Task: estimate the HSE result for a (11-20) slab of NiInO3 [No. 161] (film 7.8 angstroms in thickness).
Answer: theoretical bandgap energy 1.15 eV

Task: estimate the r²SCAN result for VNbO5 [No. 2].
Answer: density 4.787 g cm⁻³, mean nearest-neighbour distance 1.770 Å, unit-cell edge length a 4.767 Å, unit-cell parameter b 5.443 Å, c-axis length 6.563 Å and mean Nb–neighbor distance (6 nearest neighbors) 2.016 Å

Q: What does GGA-PBEsol give for TlDy [No. 221]?
A: The unit-cell edge length a is 3.772 Å, the density is 11.35 g cm⁻³, the mean nearest-neighbour distance is 3.267 Å and the shortest interatomic contact is 3.267 Å.
In the lab, TlDy (Pm-3m) shows a = 3.743 Å (CsCl type, X-ray diffraction).

Q: What does GGA-PBEsol give for a (11-20) slab of NiCo3Fe3 [No. 160] (film 6.2 angstroms in thickness)?
A: The specific surface energy is 2.73 J m-2.

Task: estimate the GGA-PBEsol result for neutral antisite Ti on the Al sublattice (Ti_Al) in Al2AgTi [No. 123] (32-atom supercell, referenced to the pure elements).
Answer: E_form 0.45 eV

Q: What does HSE give for Ag on the Cd site (Ag_Cd) (site 2 of 3) in Cd3PI3 [No. 6] (substituted fraction x = 1/12)?
A: The theoretical largest energy gap near the Fermi level is 1.301 eV, the theoretical energy gap between occupied and unoccupied states is 0.850 eV, the net μ_spin per cell is 1 μ_B and the largest local spin magnetic moment μ_spin is 0.411 μ_B.

Task: estimate the HSE result for CuNi2Co2 [No. 164].
Answer: net magnetization 1.19 μB per atom

Task: estimate the r2SCAN+SOC result for P on the Se site (P_Se) (3-fold site) in Rh6LaSe8 [No. 148] (substituted fraction x = 1/16) (remark: doubtful: it includes the strain energy of another functional's geometry).
Answer: substitution energy 0.10 eV

Q: What does SevenNet-l3i5 (machine-learned potential) give for Al on the Zn site (Al_Zn) in ZnSc3N2 [No. 194] (substituted fraction x = 1/8)?
A: The substitution energy is -0.24 eV.

Task: estimate the GGA-PBEsol result for a (100) slab of Bi2In3Sr2 [No. 12] (film 11.2 angstroms in thickness).
Answer: specific surface energy 0.46 J m-2

Q: What does PET-OMat-S (machine-learned potential) give for TiHfSi [No. 129]?
A: The E_f is -0.72 eV atom⁻¹.

Q: What does MS1 give for a (100) slab of SnGaAu2La [No. 129] (film 4.5 angstroms in thickness) (remark: doubtful: it includes the strain energy of another functional's geometry)?
A: The specific surface energy is 0.94 J m-2.

Task: estimate the DFT-LDA result for a (110) slab of Au2CuTe4 [No. 12] (film 7.9 angstroms in thickness) (remark: doubtful: it includes the strain energy of another functional's geometry).
Answer: specific surface energy 0.50 J m-2

Q: What does HSE03 give for a (100) film of W2Pt4Ni3 (about 8 Å thick (on the ordered crystal's own axes), with Cu for the outermost Ni)?
A: The theoretical bandgap energy is 0.00 eV.

Task: estimate the rVV10 result for Pd substituting for Nb (site 2 of 2) in NbSe2 [P63/mmc] (1 in 16).
Answer: substitution energy 1.87 eV

Q: What does GGA-PBEsol give for the (10-10) surface of PdNiIn3 [P-3m1] (15.4 Å film)?
A: The specific surface energy is 1.33 J m-2.

Q: What does r²SCAN give for neutral antisite Fe on the P sublattice (Fe_P) in Fe2ScCP [No. 63] (30-atom supercell, referenced to the pure elements)?
A: The E_form is 4.04 eV.

Task: estimate the BEEF-vdW result for ScPo [No. 194] (remark: doubtful).
Answer: avg. Fermi velocity vF 2.642 10⁵ m/s

Q: What does GAM give for Zr4AuAs [P4/mcc]?
A: The average DOS within approximately ±0.4 eV of the Fermi level is 0.835 states/eV per atom.

Q: What does r²SCAN give for a neutral Nb-on-Zr antisite in ZrNbGe2Sb2 [P4mm] (24-atom cell, from the pure elements)?
A: The E_form is 0.93 eV.

Task: estimate the HSE12+SOC result for a (100) slab of AlScGe [No. 12] (film 16.4 angstroms in thickness).
Answer: average DOS within approximately ±0.2 eV of the Fermi level 0.337 states/eV per atom

Task: estimate the r²SCAN result for a neutral Li-on-Na antisite in NaLi2AcP2 [P-3m1] (54-atom cell, from the pure elements).
Answer: E_form -0.25 eV

Task: estimate the GGA-PBEsol result for InZr3C [No. 12].
Answer: volume per atom 18.7 Å3/atom

Task: estimate the HSE result for a (11-20) slab of Cd2Mg2S3Te [No. 160] (film 10.5 angstroms in thickness).
Answer: theoretical bandgap energy 2.37 eV

Q: What does r2SCAN+SOC give for a (11-20) slab of RuNbZrC [No. 187] (film 6.2 angstroms in thickness)?
A: The average DOS within approximately ±0.2 eV of the Fermi level is 0.554 states/eV per atom.

Q: What does N12 give for a (100) slab of NiRh3B2 [No. 12] (film 5.5 angstroms in thickness) (remark: doubtful: it includes the strain energy of another functional's geometry)?
A: The specific surface energy is 2.44 J m-2.

Q: What does HSEsol give for a (100) slab of orthorhombic perovskite CoNaF3 (film 11.2 angstroms in thickness) (remark: not the ground state)?
A: The theoretical bandgap energy is 4.53 eV.

Task: estimate the GGA-PBEsol result for a (110) slab of Pt2HfMgSb2 [No. 122] (film 6.7 angstroms in thickness).
Answer: WF 4.32 eV

Task: estimate the GGA-PBEsol result for Al4InAu3Ca2 [No. 115].
Answer: theoretical bandgap energy 0.00 eV

Task: estimate the HSE result for O on the N site (O_N) (next to 3 Mo and 3 W) in CrMo2WN4 [No. 187] (substituted fraction x = 1/16) (remark: doubtful: the cells may differ in a second way, such as a distortion that only some of them made, so their differences needn't come from the stated change).
Answer: average DOS within approximately ±0.4 eV of the Fermi level 0.313 states/eV per atom

Task: estimate the SOGGA result for the (110) surface of Pd4In3Al [P4/mmm] (11.1 Å film).
Answer: WF 4.56 eV

Task: estimate the OFR2 result for O on the N site (O_N) (next to 3 Mg, 2 Ta and 1 Ti) in TiTa3Mg4N8 [No. 166] (substituted fraction x = 1/16) (remark: doubtful: it includes the strain energy of another functional's geometry).
Answer: substitution energy -1.77 eV